First-principles data

crystal	case	theory	remark	result
Si-N hydrolysis in SiF3-NHSiH3 (SiN cluster model, aqueous, F⁻-assisted)	microsolvated by 3 extra waters, 1 mol/L etchant, associative route	r2SCAN-D4/SMD//B3LYP-D4	this method missed its lab check	Gibbs free energy of the reactant complex relative to the separated reactants at 25 °C 13.0 kJ/mol; first transition-state free energy referenced to the reactants at infinite separation (silicon–fluorine bond formation, 25 °C) 17.9 kJ/mol; Gibbs energy change from the separated reactants to the first intermediate (adduct) at 25 °C -36.2 kJ/mol; G(TS2) − ΣG(isolated reactants) for the Si–O bond-forming step at 25 °C -4.3 kJ/mol; ΔG of the second intermediate vs. separated reactants (adduct, 25 °C) -11.7 kJ/mol; relative free energy of TS3 (2 H transfers, 25 °C, isolated reactants = 0) -7.0 kJ/mol
2-atom Mo cluster on the unpassivated (001) surface of β-Mo2N-type tetragonal W2N	lowest in energy among the flat-lying isomers	DFT (PBEsol)	the surface is metastable, as it has a lower form	min. d(Mo–Mo), intracluster 2.28 angstrom; shortest interatomic distance to N in the surface 2.09 angstrom; Bader charge transfer from the cluster to the support (positive when the cluster loses electrons) 0.15 e; sum of the Hirshfeld spin moments of the cluster atoms 0.4 μ_B; cluster adhesion energy referenced to the unrelaxed gas-phase cluster in its supported shape (positive means bound) 7.40 eV
gas-phase reaction Zr(NHtBu)(NMe2)3 → Zr(NH2)(NMe2)3 + Me2C=CH2	-	transition-state theory on ωB97M-V//PBE0-D3(BJ)	not checked against measurements	log10 k_uni (s⁻¹) in the high-pressure limit at 200 °C -18.2; log10 k_uni (s⁻¹) in the high-pressure limit at 300 °C -12.7; log10 k_uni (s⁻¹) in the high-pressure limit at 400 °C -8.8
sinoite (disilicon dinitride oxide)	complex formed by a N-on-O antisite and an O-on-N antisite, charge -2, atom: Si with 3 N at 1.80 to 1.81 Å, 1 O at 2.27 Å and 1 Si at 2.39 Å, 1.3 Å from the defect	r2SCAN ΔSCF	such values missed their lab check; the frozen core may make Si's shifts 10 to 20% too large	Si 2p core-level binding energy shift from the defect-free crystal -2.24 eV; initial-state Si 2p binding-energy shift with respect to the pristine crystal -1.65 eV; final-state contribution to the Si 2p core-level shift relative to the perfect crystal -0.59 eV